DFT results

aqueous cleavage of the Si-N bond of SiCl(OH)2-NHSiH3 (a cluster model of nitride with leftover Cl) by HO2⁻ (keeping its O-O bond), with 3 extra explicit water molecules and 1 M etchant, via an associative route / r²SCAN-D4/SMD//B3LYP-D4 (remark: this method missed its lab check; the change with temperature is unreliable; ωB97M-V's Si-N barriers are far below those from measured etch rates) / log10 of the pseudo-first-order Eyring rate constant per bond in s⁻¹ at 80 °C and 1 mol/L etchant 5.6
ScAl (Pm-3m), Mg_Sc defect / optB86b-vdW on r²SCAN geometries (remark: not checked against measurements) / Mg impurity formation energy, referenced to bulk Mg and bulk Sc 0.87 eV
1.3×10²¹ cm⁻³ Cd-doped SiC (polytype 4H, P63mc, Si-site dopant fraction 2.78%), periodic neutral impurity centers of 3m symmetry, hexagonal site with a first shell of 4 C, pristine r2SCAN lattice vectors, non-SOC calculation / LAK on r²SCAN geometries (remark: not checked against measurements; another form is close in energy, and other methods may prefer it; the valence band edge is ill-defined) / energy of the lowest majority-spin VBM-derived level relative to the undoped VBM -0.220 eV / spectral weight of the lowest component of the split valence band maximum in the majority-spin channel 62 % / change in energy with doping of the next-to-lowest level split from the top of the valence band, for majority spin 0.397 eV / spectral weight of the second-lowest VBM-derived level (majority spin) 32 %
hexagonal wurtzite-phase CdS, space group P6₃mc (No. 186), with Br on 6.25% of the S sites (1.2×10^21 cm^-3), neutral dopants in a periodic supercell, undoped r2SCAN+rVV10 lattice parameters / r2SCAN (remark: not checked against measurements) / mean lattice strain Δa/a on cell relaxation 0.822 % / relative change in lattice parameter c on relaxing the cell 1.086 % / basal-plane strain upon cell relaxation 0.689 % / solute lattice expansion coefficient (linear strain per solute number density) 6.58 Å3 / calculated band gap change due to dopant-induced lattice strain alone -0.068 eV
wurtzite GaN with Y replacing Ga at the 180° domain wall on (11-20), inversion boundary with armchair structure, defects carrying charge 0, one in each 114 Å² of the wall plane / r²SCAN on r²SCAN+rVV10 geometries (remark: not checked against measurements) / binding energy of the defect to the domain wall, positive for attraction 0.110 eV / magnitude of the defect energy difference between the two domains 0.000 eV
W (wolfram) (Im-3m), random substitution of tungsten by arsenic, defect-to-lattice-site ratio 3.0:100 / r²SCAN on PBEsol geometries / estimated relative weight of W states in the Fermi-level PDOS 99 % / estimated relative weight of As states in the Fermi-level PDOS 1 %
interstitial H in amorphous In-Ga oxide (In:Ga = 1:5), 180-atom sample no. 3 / DD-PBE0 (remark: a learned potential made the glass; the activation energy is too high, to judge by measurements) / percolation threshold energy for long-range hopping above the most stable site, charge state +1 1.62 eV
reaction Mo(PhEt)2* → Mo(PhEt)* + PhEt* on Mo(110) precovered with 4.6 NH per nm², 1.75 nm² cell, PhEt: ethylbenzene / harmonic transition-state theory on RPBE//rev-vdW-DF2 (remark: the path may rise further; only an estimate, as no saddle converged; may be too fast, as any rise to the separated fragments isn't counted; the reactant is unbound in this method, so this means little) / log10 kf(200 °C) in s⁻¹ -1.0 / log10 kf(300 °C) in s⁻¹ 1.3 / log10 kf(400 °C) in s⁻¹ 3.0
NH adsorbed on Rh(100), cell cross-section 1.16 nm^2 / RPBE//rev-vdW-DF2 (remark: the surface itself rearranges; lies above a mixture of thinner and denser layers in rev-vdW-DF2) / adlayer formation energy per adsorbate at 10.3/nm², with gaseous NH3 and H2 as reference states 0.77 eV
α-tin(II) oxide (P4/nmm), nearest-neighbor Y_Sn–Y_Sn pair, charge 0, atom: Y with 5 O at 2.10 to 2.26 Å, part of the defect / r²SCAN ΔSCF (remark: such values missed their lab check, which had only other elements) / initial-state component of the Y 3d XPS chemical shift, referenced to yttrium substituting for tin in the +1 charge state -1.32 eV
(0001) face of β-Si3N4 bearing 6.0 NH2 and 6.0 NH per 100 Å², reaction N-H* + Sn(iPr)(NMe2)3 → N-Sn(iPr)(NMe2)2* + HNMe2 (first ligand exchange), slab area 1.50 nm² per cell / HSE06-D3(BJ)//r²SCAN+rVV10 (remark: r2SCAN+rVV10 missed its lab check on barriers; includes a rearrangement after desorption) / effective barrier with desorption included (largest climb from any state to a later one along the reaction path) 1.12 eV
hydroxylated m-ZrO2(-111) at a bridging OH coverage of 4.5 nm⁻², surface Zr atom (bonded to 6 O, and to Cl of the adsorbate; 1.5 Å below the adsorbate-free surface's top heavy atom) beside reacted SOCl2 (split into OS (on O and Zr), HCl (with H from the slab, on Zr) and Cl (on Zr)), adsorption density 0.75 nm⁻² / r²SCAN+rVV10 (remark: other products may be lower) / length of the shortest zirconium–oxygen bond 2.06 Å / length of the longest zirconium–oxygen bond 2.34 Å / Zr–Cl(ads) bond length 2.64 Å